First-principles data

MnSe3V in No. 6, neutral Se monovacancy (v_Se) (next to 3 Mn and 1 V), 30-atom supercell, elemental reference states; r2SCAN+rVV10 (remark: doubtful: the cells may be in different spin or electronic states, so their differences needn't come from the stated change); defect formation enthalpy ΔHf: 1.42 eV
Cd2S2Te3Zn3 in No. 160, neutral native Zn interstitial (Zn_i), 30-atom supercell, elemental reference states; MS-PBEl (remark: doubtful: it includes the strain energy of another functional's geometry); defect formation enthalpy ΔHf: 1.22 eV
Ca3Ge2In4 in No. 157, neutral native Ge interstitial (Ge_i), 27-atom supercell, elemental reference states; MACE-MPA-0 (machine-learned potential); defect formation enthalpy ΔHf: 1.51 eV
Al3O7P in No. 160, neutral interstitial H atom (H_i), 33-atom supercell, elemental reference states; OFR2; defect formation enthalpy ΔHf: 4.26 eV
La2InGe in Amm2, neutral In-on-La antisite (next to 3 Ge and 4 In), 28-atom cell, from the pure elements; N12 (remark: doubtful: it includes the strain energy of another functional's geometry); defect formation enthalpy ΔHf: 1.41 eV
B5N3P2 in No. 160, neutral P antisite on the N site (P_N) (site 1 of 3), 40-atom supercell, elemental reference states; HSE06 (remark: doubtful: it includes the strain energy of another functional's geometry); defect formation enthalpy ΔHf: 1.07 eV
Ba2Ga3Sn5 in No. 115, neutral Sn monovacancy (V_Sn) (site 3 of 4), 30-atom supercell, elemental reference states; HSE06 (remark: doubtful: it includes the strain energy of another functional's geometry); defect formation enthalpy ΔHf: 0.03 eV
Ca2SnBiO6 in R3, neutral Ca interstitial, 30-atom cell, from the pure elements; SCAN+rVV10 (remark: doubtful: it includes the strain energy of another functional's geometry); defect formation enthalpy ΔHf: -3.43 eV
Cd4Hg3Te7 in No. 44, neutral Cd monovacancy (V_Cd) (site 3 of 4), 28-atom supercell, elemental reference states; MACE-MPA-0+D3(BJ) (machine-learned potential); defect formation enthalpy ΔHf: 2.02 eV
AlGa2InSb4 in No. 111, neutral native Al interstitial (Al_i), 32-atom supercell, elemental reference states; HSE06 (remark: doubtful: it includes the strain energy of another functional's geometry); defect formation enthalpy ΔHf: 2.58 eV
Al7As7InSb in No. 8, neutral Al antisite on the As site (Al_As) (site 1 of 7), 48-atom supercell, elemental reference states; r2SCAN (remark: doubtful); defect formation enthalpy ΔHf: 4.03 eV
AgAu6Sn5 in No. 6, neutral Sn monovacancy (V_Sn) (site 1 of 5), 24-atom supercell, elemental reference states; MS-B86bl (remark: doubtful: it includes the strain energy of another functional's geometry); defect formation enthalpy ΔHf: 1.21 eV
TiVN in P3m1, neutral N vacancy, 27-atom cell, from the pure elements; BEEF-vdW (remark: doubtful: it includes the strain energy of another functional's geometry); defect formation enthalpy ΔHf: 3.64 eV
AlIn3N8Sc4 in No. 6, neutral N monovacancy (V_N) (next to 1 Al and 5 Sc), 32-atom supercell, elemental reference states; r2SCAN+SOC (remark: doubtful: it includes the strain energy of another functional's geometry); defect formation enthalpy ΔHf: 4.50 eV
GeSi4Sn in No. 119, neutral Ge antisite on the Si site (Ge_Si) (next to 2 Ge and 2 Si), 30-atom supercell, elemental reference states; N12 (remark: doubtful: it includes the strain energy of another functional's geometry); defect formation enthalpy ΔHf: -0.09 eV
Na4O4Ti in No. 2, neutral O monovacancy (V_O) (site 4 of 4), 36-atom supercell, elemental reference states; PBEsol; defect formation enthalpy ΔHf: 5.49 eV
HfN6TiZr4 in No. 156, neutral N monovacancy (V_N) (site 6 of 6), 36-atom supercell, elemental reference states; MS0 (remark: doubtful: it includes the strain energy of another functional's geometry); defect formation enthalpy ΔHf: 3.29 eV
AlBa4Zn in No. 123, neutral native Al interstitial (Al_i), 24-atom supercell, elemental reference states; r2SCAN+SOC (remark: doubtful: it includes the strain energy of another functional's geometry); defect formation enthalpy ΔHf: 0.39 eV
Al2C2NTi5 in No. 166, neutral N monovacancy (V_N), 40-atom supercell, elemental reference states; r2SCAN+D3(BJ)-ATM; defect formation enthalpy ΔHf: 5.10 eV
CGe7Si8 in No. 8, neutral Si monovacancy (V_Si) (site 5 of 6), 32-atom supercell, elemental reference states; PET-OMat-S (machine-learned potential); defect formation enthalpy ΔHf: 2.03 eV
CaLaRuY2 in No. 123, neutral Ca monovacancy (V_Ca), 30-atom supercell, elemental reference states; PBEsol; defect formation enthalpy ΔHf: 1.24 eV
AuSn3Sb2 in I4/mmm, neutral Sb vacancy, 30-atom cell, from the pure elements; BEEF-vdW (remark: doubtful: it includes the strain energy of another functional's geometry); defect formation enthalpy ΔHf: 0.21 eV
BiPt9Sn2 in No. 123, neutral Sn antisite on the Pt site (Sn_Pt) (site 3 of 4), 24-atom supercell, elemental reference states; HSE06 (remark: doubtful: it includes the strain energy of another functional's geometry); defect formation enthalpy ΔHf: 2.19 eV
InN8Sc5Y2 in No. 123, neutral N monovacancy (V_N) (next to 1 In, 4 Sc and 1 Y), 32-atom supercell, elemental reference states; optB86b-vdW (remark: doubtful: it includes the strain energy of another functional's geometry); defect formation enthalpy ΔHf: 3.06 eV